r2SCAN predicts that a nitrogen interstitial in Ni₂Al₃ in No. 164 (a further low-energy position, N adjacent to 4 Al and 1 Ni, 1.58 Å off the closest undisplaced Ni site) has a lowest of the three local vibrational mode energies of N (host atoms fixed) of 62 meV, a N vibrational energy ħω (middle of three modes, frozen host lattice) of 63 meV and a highest N vibrational frequency ħω in the rigid-lattice approximation of 76 meV.